{"formula": "HI on C2H5/Ru(0001) at a precoverage of 5.9 C2H5/nm²", "case": "1.02 nm² surface supercell", "xc": "optB88-vdW//rev-vdW-DF2", "remark": "the same calculation in rev-vdW-DF2 missed its lab check on clean surfaces; an adsorbed state may be short-lived; it binds differently on the clean surface", "change in adsorption energy from the clean surface (positive if weaker) [eV]": 0.46}